DFT results

Calculations on SiF$_2$/NiSi(010), clean surface, Pnma setting (b shortest) (coverage 0.89 per nm², intact) with r²SCAN+rVV10 (remark: not checked against measurements; the thin slab distorts; the surface is metastable, as it has a lower form; at best metastable, as a reacted form is lower in r2SCAN+rVV10) yield an adsorption energy (negative if bound) of -2.78 eV.

With LAK ΔSCF on r²SCAN geometries, we obtain for a Zn atom (with a share of the trapped electrons; neighbours O at 1.97, 1.99 and 2.14 Å; nearest metal Zn at 2.54 Å; 1.82 Å from the defect) at an O vacancy (charge 0; the missing O was bonded to 1 In and 3 Zn; nearest metals Zn at 1.4 Å, Zn at 1.8 Å, In at 2.0 Å, Zn at 2.5 Å and Zn at 3.1 Å) in non-crystalline In-Zn oxide of metal composition In:Zn = 1:3 (remark: not checked against measurements; a learned potential made the glass; the structure isn't a minimum in HSE06) a core-level Zn 2p binding-energy shift (relative to its element's mean in the defect-free film) of -0.05 eV.

With transition-state theory on ωB97M-V//PBE0-D3(BJ), we obtain for the gas-phase reaction Si(OEt)4 → SiH(OEt)3 + MeCHO (remark: not checked against measurements) a log10 of the high-pressure rate constant in s⁻¹ (200 °C) of -20.4, a log10 of the high-pressure rate constant in s⁻¹ (300 °C) of -14.5 and a log10 of the high-pressure rate constant in s⁻¹ (400 °C) of -10.3.

With PBEsol ΔSCF on r²SCAN geometries, we obtain for a Ti atom (bonded to 5 N at 1.97 to 2.15 Å; in the electrode's outer plane) in a stack of TiN(001)/monoclinic HfO$_2$(010)/TiN(001) capacitor (remark: atoms' shifts narrowly missed their lab check; one small model of the interface; the stack has a lower, rebuilt form) a core-level Ti 2p3/2 binding energy (from the Fermi level, calibrated to one measured line) of 455.46 eV, a core-level Ti 2p binding-energy shift (relative to the mean line inside the electrode) of -0.06 eV, an initial-state part of the Ti 2p shift (relative to the mean line inside the electrode) of -0.10 eV and a final-state (screening) part of the Ti 2p shift (relative to the mean line inside the electrode) of 0.04 eV.

Calculations on one Nb atom on free-standing monolayer 1T-HfSe2 with one Se vacancy in the upper face with rev-vdW-DF2 on r²SCAN+rVV10 geometries (remark: not checked against measurements; may not be converged) yield a barrier to pass through the sheet from where it lands (from above) of 1.51 eV and a barrier to pass through the sheet from where it lands (from below) of 1.88 eV.

With transition-state theory on r²SCAN+rVV10, we obtain for the reaction C5H7O2* + H2 → Hacac + H* at a full inhibitor layer of acetylacetone (enol) (bound by Hacac → C5H7O2* + ½ H2; 3.4 per nm²) on clean (100) surface of TiN (1.78 nm² cell, gas at 10 Pa) (remark: this method missed its lab check on layers' densities and losses) a log10 of the net rate per site in s⁻¹, ignoring competing reactions (150 °C) of -17.7, a log10 of the net rate per site in s⁻¹, ignoring competing reactions (250 °C) of -12.6, a log10 of the net rate per site in s⁻¹, ignoring competing reactions (350 °C) of -9.1 and a log10 of the net rate per site in s⁻¹, ignoring competing reactions (450 °C) of -6.7.

With r²SCAN+rVV10, we obtain for a vacuum-separated HfO$_2$ (111) slab containing 2 cation layers and constructed from the monoclinic structure (space group P21/c) (with 4 H2O taken up on each face per 49 Å² cell) (remark: not checked against measurements) a mean bond length in cation layer 1 (counted from the surface, mean of both faces) of 2.126 Å.

Calculations on a Zn atom (bonded to 4 O; 2.98 Å from the defect) at an O vacancy holding one H (charge +1; as H on metal; the missing O was bonded to 1 In, 1 Ga and 1 Zn; nearest metals Ga at 1.7 Å, Zn at 2.1 Å, In at 2.3 Å, Zn at 2.8 Å and Zn at 3.0 Å) in amorphous InGaZnO$_4$ (a-InGaZnO$_4$) with HSE06 on r²SCAN geometries (remark: such values missed their lab check; a learned potential made the glass) yield a quadrupole coupling C_Q of ⁶⁷Zn of 33.6 MHz.